We ran hybrid DFT (HSE06) on the vacancy-H pair (V_O–H_i) in hafnon (HfO4Si) (in its lowest form at each charge) (remark: not checked against measurements) and found that its lowest principal value of the defect elastic dipole, q = -3, Fermi energy at the valence-band maximum (expansion positive) is 2.8 eV, its median eigenvalue of Pij for q = -3 and EF = Ev (positive = lattice expansion) is 8.5 eV and its elastic dipole tensor, max. principal value (q = -3, EF at VBM, > 0 for expansion) is 14.9 eV.
We ran r2SCAN + SOC on BaHg (space group Pm-3m) (r2SCAN structure) and found that its average Fermi velocity is 6.86 ×10⁵ m/s.
We ran ωB97X-D3(BJ) on gaseous WO(NMe2) (name: (dimethylamido)oxotungsten) and found that its Hirshfeld atomic charge of W is 0.43 e, its Hirshfeld atomic charge of O is -0.38 e, its Hirshfeld charge on the NMe2 ligand is -0.05 e, its Hirshfeld spin density on W is 2.87, its Hirshfeld spin density on O is 0.03 and its Hirshfeld spin pop. on NMe2 is 0.10.
When cubic AgTe3 (space group Im-3m) (r2SCAN structure) is calculated with hybrid DFT (HSE06) (remark: without dispersion, so weakly bound layers or chains may lie too far apart; the lattice has imaginary phonons at 295 K in one or more functionals), the G/A (ballistic) across (001) is 0.478 ×10¹⁵ S/m², the G/A (ballistic) across (110) is 0.575 ×10¹⁵ S/m² and the G/A (ballistic) across (111) is 0.631 ×10¹⁵ S/m².
We ran RPBE//rev-vdW-DF2 on Ta((CH3)3CN)(HN(CH3)2)(N(CH3)2)N adsorbed on N-terminated ε-TaN(10-11) (remark: the same calculation in rev-vdW-DF2 missed its lab check) and found that its formation energy w.r.t. Ta(s) + CH4(g) + NH3(g) + H2(g) is 5.24 eV.
We ran PBEsol + Landauer transport on the (21-33) twin boundary in hcp Ti (remark: the same calculation in r2SCAN missed its lab check; a lower structure may exist; may depend on the cell's size; its magnetic state is unsure) and found that its spin-up areal resistance is 4.49 fΩ m² and its spin-resolved specific resistance (spin down) is 4.48 fΩ m².
When a free-standing (110) slab of polar orthorhombic (Pca21) Hf0.5Zr0.5O2 with 8 cation layers (polar axis c, Hf and Zr in alternate planes, with 3 × (O replaced by NH) on each face per 37 Å² cell) is calculated with r2SCAN+rVV10 (remark: not checked against measurements; sensitive to the arrangement of H; the k-mesh can miss a band edge), the χ (bulk CBM, two-surface average) is 1.58 eV.
When an ordered monolayer of the alcohol C18H38O (R-OH → RO* + ½ H2, R = octadecyl) on adsorbate-free W(110) surface (4.72 molecules per nm², 1 per cell) is calculated with rev-vdW-DF2 (remark: this kind of calculation missed its lab check; such changes were mostly too negative), the work function shift relative to the uncoated surface is -2.38 eV.
We ran r2SCAN+rVV10//rev-vdW-DF2 on SiH2F2 adsorbate on NiSi2(111), Si-terminated (remark: the same calculation in rev-vdW-DF2 missed its lab check on binding energies) and found that its harmonic Gibbs free energy of adsorption at 10 Pa and 200 °C is 0.85 eV, its harmonic Gibbs free energy of adsorption at 10 Pa and 300 °C is 1.06 eV and its harmonic Gibbs free energy of adsorption at 10 Pa and 400 °C is 1.27 eV.
We ran r2SCAN + transition-state theory with r2SCAN vibrations on Ru_Si–V_Si defect complex in orthorhombic Ru2Si (space group Pnma) (remark: this method missed its lab check on diffusion in compounds; its lowest form is Ru vacancy plus 2 × Ru on Si's site; a lower path may exist) and found that its log10(D_defect,c / cm² s⁻¹) at 300 °C is -32.7.
We ran rev-vdW-DF2 on the TaBr* + H* → Ta* + HBr* step on the Si-terminated (10-12) facet of TaSi2 (remark: this method puts whole depositions too far uphill) and found that its energy of reaction with all species adsorbed separately is 2.74 eV.
We ran rev-vdW-DF2 on a subsurface H interstitial in IrAl(110) (Al/Ir termination) (the most weakly bound atom of an adsorbed layer of 9.8 H atoms/nm² (5 per cell), with the others left on the surface, most stable site 2.15 to 4.3 Å deep) and found that its H z-coordinate relative to the top atoms of the clean slab (positive towards vacuum) is -2.98 Å, its nearest H–Ir separation is 1.69 Å, its nearest H–Al separation is 1.93 Å, its d(H–H) to the nearest other atom of the adlayer is 4.37 Å and its net Bader charge of H is -0.35 e.